Computed values

CdCl2(0001) [R-3m]/K2PtS2(011) [Immm] interface / r2SCAN+rVV10 with HSE06 band edges / valence band offset ΔEv (positive if lower in K2PtS2): -3.99 eV / conduction band offset ΔEc (positive if lower in K2PtS2): -1.53 eV
Si1−xGex (x = 0.5)–Ge heterointerface (substrate: Si0.5Ge0.5(110)) / HSE06 + spin-orbit coupling / conduction band offset ΔEc (positive if lower in Si0.5Ge0.5): 0.0922 eV / valence band offset ΔEv (positive if lower in Ge): -0.536 eV / calculated band gap of Si0.5Ge0.5: 0.991 eV / calculated band gap of Ge: 0.548 eV
Zr6Re6AlSi5 (P-62m) / r²SCAN / formation energy from the elements: -0.76 eV/atom
MgZnBe6O8(101) surface (I-4m2) / r²SCAN (remark: may be polar) / γ_surf: 2.00 J/m2
YSc2Te3 (P63/mmc) / r2SCAN+rVV10 / incompressibility: 67 GPa
NiSi2(110) [Fm-3m]/C(100) [Fd-3m], coincidence cell 3 / r2SCAN+rVV10 / smallest cross-interface atomic separation: 1.88 Å
In(001) [I4/mmm]/Cu2CdSiSe4(010) [Pmn2_1] / r2SCAN+rVV10 (remark: this method failed a lab check: work of separation) / interfacial work of separation: 0.443 J/m2
Cs2O(0001) [R-3m]/Bi2S3(100) [Pnma] / r2SCAN+rVV10 / interfacial work of separation: 0.350 J/m2 / smallest cross-interface atomic separation: 3.48 Å / dipole-induced potential shift at the interface: -2.37 eV
Zr3Te(110) [I-4]/AlAs(110) [F-43m] / r2SCAN+rVV10 / smallest cross-interface atomic separation: 2.70 Å / dipole-induced potential shift at the interface: -0.629 eV
ordered Ga0.25Al0.75P (P-43m) / r²SCAN / r2SCAN-calculated ε_inf: 7.83
Ba9SnO10 (P2_1) / GGA-PBEsol / incompressibility: 61 GPa
Hf(0001) [P6_3/mmc]/CdF2(111) [Fm-3m] contact / r2SCAN+rVV10 with HSE06 band edges (remark: this method failed a lab check: a barrier's change between two metals on one substrate) / electron barrier height: 0.198 eV / hole barrier height: 5.03 eV
Ca4As2O(001) [I4/mmm]/MgCN2(01-12) [R-3m] interface / r2SCAN+rVV10 with HSE06 band edges / valence band offset ΔEv (positive if lower in MgCN2): 2.66 eV / conduction band offset ΔEc (positive if lower in MgCN2): -0.510 eV
Re on InP(110) / r2SCAN with HSE06 band edges (remark: this method failed a lab check: a barrier's change between two contacts on one III–V crystal; this method failed a lab check: a barrier's change between two nitrides or other such compounds on Si or Ge) / electron barrier height: 0.214 eV / hole barrier height: 1.12 eV
PbZrO3(001) [Pbam]/SnF4(001) [I4/mmm] / r2SCAN+rVV10 / interfacial work of separation: 0.627 J/m2 / smallest cross-interface atomic separation: 2.28 Å / dipole-induced potential shift at the interface: -1.70 eV
Mg6Zn2TeSe2S5 (P-4m2) / r²SCAN / formation energy from the elements: -1.38 eV/atom
film of Tb on BP(110) / r²SCAN / interfacial energy: -1.53 J/m2
PbSb2O6(11-20) [P-31m]/MgB9N(0001) [R-3m], coincidence cell 2 / r2SCAN+rVV10 / interfacial work of separation: 3.54 J/m2 / smallest cross-interface atomic separation: 1.46 Å / dipole-induced potential shift at the interface: -0.405 eV
P63mc ZnO(0001)A on R-3m Al4C3(0001) / r2SCAN+rVV10 / interfacial work of separation: 2.44 J/m2 / smallest cross-interface atomic separation: 1.93 Å / dipole-induced potential shift at the interface: 0.00521 eV
LaMg3(111) [Fm-3m]/WS2(0001) [P6_3/mmc] / r2SCAN+rVV10 (remark: this method failed a lab check: work of separation) / interfacial work of separation: 1.06 J/m2
Fm-3m Rh(111) on R-3c Al2O3(0001) / r2SCAN+rVV10 (remark: this method failed a lab check: work of separation) / interfacial work of separation: 2.03 J/m2
CaPbO3 (Pnma) / r²SCAN / calculated bandgap: 1.22 eV
F-43m SiC(110) on F-43m GaP(110) / r2SCAN+rVV10 / interfacial work of separation: 2.34 J/m2 / smallest cross-interface atomic separation: 1.91 Å / dipole-induced potential shift at the interface: 0.202 eV
Ag(111) [Fm-3m]/CoSi2(111) [Fm-3m] / r2SCAN+rVV10 / interfacial work of separation: 2.30 J/m2 / smallest cross-interface atomic separation: 2.45 Å / contact potential difference Φ(Ag) − Φ(CoSi2): -0.639 eV
InxGa1−xAs (x = 0.8125)–In0.6875Al0.3125As0.75Sb0.25 heterointerface (substrate: In0.75Al0.25As(001)) / HSE06 + spin-orbit coupling / conduction band offset ΔEc (positive if lower in In0.8125Ga0.1875As): 0.440 eV / valence band offset ΔEv (positive if lower in In0.6875Al0.3125As0.75Sb0.25): -0.165 eV / calculated band gap of In0.8125Ga0.1875As: 0.406 eV / calculated band gap of In0.6875Al0.3125As0.75Sb0.25: 0.681 eV
Fm-3m HfC(100) on P-4m2 Si3Ge(112) [diamond structure (110)] / r2SCAN+rVV10 (remark: this method failed a lab check: work of separation) / interfacial work of separation: 2.04 J/m2
Nb2BS MAX phase, partner: Al(001) / r²SCAN / work of adhesion Wad on Al(001) (r2SCAN): 0.93 J/m2 / Wad/W_coh with Al(001) (r2SCAN): 0.43 / interfacial energy with Al(001) (r2SCAN): 1.52 J/m2
Ru(0001) [P6_3/mmc]/ZnSb2O6(101) [P4_2/mnm] / r2SCAN+rVV10 / smallest cross-interface atomic separation: 2.02 Å / dipole-induced potential shift at the interface: -0.891 eV
In2O3(110) [Ia-3]/ZrO2(110) [Fm-3m] / r2SCAN+rVV10 / interfacial work of separation: 2.92 J/m2 / smallest cross-interface atomic separation: 2.09 Å / dipole-induced potential shift at the interface: 0.271 eV
NaI(110) [Fm-3m]/MgSe2(100) [Pa-3], coincidence cell 2 / r2SCAN+rVV10 / interfacial work of separation: 0.381 J/m2 / smallest cross-interface atomic separation: 2.81 Å / dipole-induced potential shift at the interface: -0.626 eV
V3Cr (R-3m), partner: Zn(0001) / r2SCAN+rVV10 / adhesion energy per unit area on Zn(0001) calculated with r2SCAN+rVV10: 3.41 J/m2 / wetting ratio with the zinc (0001) surface calculated using r2SCAN with the rVV10 van der Waals correction: 2.87
In0.625Ga0.375As0.5625P0.4375–InxAl1−xAs (x = 0.25) heterointerface (substrate: InP(001)) / HSE06 + spin-orbit coupling / conduction band offset ΔEc (positive if lower in In0.625Ga0.375As0.5625P0.4375): 0.659 eV / valence band offset ΔEv (positive if lower in In0.25Al0.75As): 0.179 eV / calculated band gap of In0.625Ga0.375As0.5625P0.4375: 0.915 eV / calculated band gap of In0.25Al0.75As: 1.75 eV